Computed values

When the etch step *AlI + *I → AlI2(g) (the Al is an adatom, and takes I from the terrace) on Al(111) at a terrace loading of 3.6 I/nm² (surface unit cell of 1.10 nm²) is calculated with r²SCAN+rVV10 (remark: not checked against measurements; another form of the site takes a further ligand with no barrier; other bonds change too), the ΔE to the adsorbed final state, prior to desorption is -0.30 eV.
We ran optB88-vdW//rev-vdW-DF2 on the SiI_ads → I_ads + Si_ads step on the Si-terminated TaSi2(10-12) surface (remark: the same calculation in rev-vdW-DF2 missed its lab check; the saddle is mainly another motion than the bond's breaking) and found that its ETS − EIS, with the adsorbed reactant as initial state is 0.47 eV.
When tetragonal (P42/nmc) Hf0.5Zr0.5O2 with Ce on 6.25% of the cation sites (clamped to the polar phase's (001) plane at -2% biaxial strain, in its own lowest orientation, one quasi-random Hf15Zr15Ce2O64 cell) is calculated with PBEsol (remark: the same calculation in r2SCAN+rVV10 missed its lab check), the energy relative to the polar orthorhombic Pca2_1 film is 26.8 meV per formula unit.
When a rock-salt MgO supercell with 8 of its 16 Mg atoms replaced by Sr (single stress-free SQS cell, P1, axes apc ≤ bpc ≤ cpc) is calculated with r²SCAN+rVV10 (remark: not checked against measurements; includes local shifts around the defects), the mean Mg polar displacement along the a axis is 0.081 Å, the average polar displacement of Mg along b is 0.039 Å, the mean Mg polar displacement along the c axis is 0.109 Å and the ionic contribution to the polarization based on formal charges is 7.3 μC/cm2.
When the reaction O-[C4H12NSi]* + Zr(NMe2)4 → O-Zr(NMe2)3* + [C4H12NSi]NMe2 (Zr(NMe2)4 = tetrakis(dimethylamido)zirconium) at a full inhibitor layer of bis(dimethylamino)dimethylsilane (bound by SiMe2(NMe2)2 + H* → SiC4H12N* + C2H7N; 2.1 per nm²) on amorphous SiO2 with 4.1 OH per nm² (1.45 nm² cell, gas at 10 Pa) is calculated with transition-state theory on rev-vdW-DF2//r²SCAN+rVV10 (remark: not checked against measurements; an unconfirmed saddle; one patch of a glass that a learned potential made; the slab has a lower form; with estimated vibrations), the log10 of the net rate per site in s⁻¹ at 150 °C, ignoring competing reactions is -23.9, the log10 of the net rate per site in s⁻¹ at 250 °C, ignoring competing reactions is -20.4 and the log10 of the net rate per site in s⁻¹ at 350 °C, ignoring competing reactions is -17.9.
We ran rev-vdW-DF2 on Rh(CH2CHCH2)(CO)* → Rh(CO)* + CH2CHCH2* on Si-terminated RhSi(011) (MnP-type, b < a < c) (remark: this method missed its lab check; only an estimate, as no saddle converged) and found that its ETS − EIS, with the adsorbed reactant as initial state is 0.48 eV.
When the reaction N-H* + HfCp(NMe2)3 → N-Hf(C5H5)(NMe2)2* + HNMe2 (HfCp(NMe2)3 = (cyclopentadienyl)tris(dimethylamido)hafnium) on amorphous Si3N4 functionalized with fluorine at 4.3 atoms/nm² and NH at 4.3 groups/nm² (1.16 nm² surface unit cell) is calculated with HSE06-D3(BJ)//r²SCAN+rVV10 (remark: r2SCAN+rVV10 missed its lab check on barriers; crowded by its periodic images; its edge-sharing tetrahedra may be unusually reactive; one patch of a glass that a learned potential made; other bonds change too; the adsorbed molecule has a nearly broken bond; the slab has a lower form), the activation energy Ea referenced to the adsorbed state is 0.64 eV.
When a bilayer of H-WSTe (S-W-Te from the bottom) on WSe2 midway between AbA BaB and AbA CbC stacking (stacking listed bottom to top, anions in uppercase, layers strained to a common in-plane lattice constant) is calculated with rev-vdW-DF2 (remark: not checked against measurements; sensitive to the choice of valence shells), the relative stacking energy (AbA BaB set to zero) is 20.68 meV per unit cell and the vertical separation between the closest atomic planes of neighboring layers is 3.200 Å.
We ran rev-vdW-DF2//r²SCAN+rVV10 on the reaction RuCp2 → C10H9Ru* + H* (by C-H scission; RuCp2 = bis(cyclopentadienyl)ruthenium) at a full inhibitor layer of 3-hexyne (bound by hexyne → C6H9* + ½ H2; 2.7 per nm²) on pristine Cu(111) (1.48 nm² surface unit cell) (remark: not checked against measurements; the inhibitors move aside, over an unknown barrier) and found that its final-state energy with products adsorbed, relative to reactants at infinite separation is 0.77 eV.
When the H-transfer step from adsorbed CHCHCH(O)CHCCC to the Ru(10-11) surface, CHCHCH(O)CHCCC* → CCHCH(O)CHCCC* + H* is calculated with rev-vdW-DF2 (remark: not checked against measurements), the surface reaction energy ΔE, each adsorbate in its own cell is -0.73 eV.
We ran scalar-relativistic r²SCAN on an isolated neutral Mo–Sn atom pair (head-on approach along the lowest potential curve found, at the stated c.m. energy) (remark: not checked against measurements) and found that its distance of closest approach at 1000 eV is 0.702 Å and its distance of closest approach at 3000 eV is 0.501 Å.
We ran optB88-vdW//rev-vdW-DF2 on the reaction CH* → C* + H* on Al/Rh-terminated RhAl(110) (remark: the same calculation in rev-vdW-DF2 missed its lab check) and found that its ETS − EIS, with the adsorbed reactant as initial state is 1.49 eV.
When the reaction O-H* + Hf(NMe2)4 → O-Hf(NMe2)3* + HNMe2 (Hf(NMe2)4 = tetrakis(dimethylamido)hafnium) on hydroxylated monoclinic HfO2(-111) slab with a terminal OH density of 2.3 nm⁻² and a bridging OH density of 2.3 nm⁻² (1.31 nm² surface unit cell) is calculated with r²SCAN+rVV10, the length of the new Hf-O bond in the product is 2.14 Å.
We ran one-shot HSE06 on r²SCAN+rVV10 orbitals and geometries on a vacuum-separated ZrO2 (112) slab containing 8 cation planes and constructed from the tetragonal structure (space group P42/nmc) (indices based on a 3.6 × 3.6 × 5.2 Å unit cell, -3% in-plane biaxial strain, no adsorbates) (remark: this method missed its lab check; it may have no barrier to the lower form; only metastable; the k-mesh can miss a band edge) and found that its ionization energy from the bulk VBM averaged over both surfaces is 7.92 eV.
When the rocksalt-TiC(001)/fcc-Rh(111) interface (lower crystal first, 10:15 ratio of surface cells, max. strain 1%, 4° between close-packed directions of adjacent crystals) is calculated with r²SCAN (remark: an idealized interface), the interlayer spacing (between the lower TiC and the upper Rh) is 2.15 Å, the shortest C–Rh distance across the interface between the lower TiC and upper Rh slabs is 2.08 Å and the shortest Ti–Rh distance across the interface between the lower TiC and upper Rh slabs is 2.49 Å.
When migration of the N atom deeper into Rh at its (100) surface (N areal density 1.7 nm⁻², from the energetically preferred site in the top 2.15 Å to that 2.15–4.3 Å below the surface) is calculated with rev-vdW-DF2, the overall barrier height excluding zero-point energy is 1.96 eV, the zero-point energy correction to the barrier is -0.02 eV and the pre-exp. factor (300 °C) is 7.3e+12 s⁻¹.